Simulation summary

r²SCAN+rVV10 run on TlAuH2Cl8 in P-1 finished: vib. free energy (50 K) = 56 meV atom⁻¹, vib. free energy (100 K) = 50 meV atom⁻¹, vib. free energy (200 K) = 27 meV atom⁻¹, vib. free energy (298 K) = -5 meV atom⁻¹, vib. free energy (600 K) = -142 meV atom⁻¹, vib. free energy (1000 K) = -380 meV atom⁻¹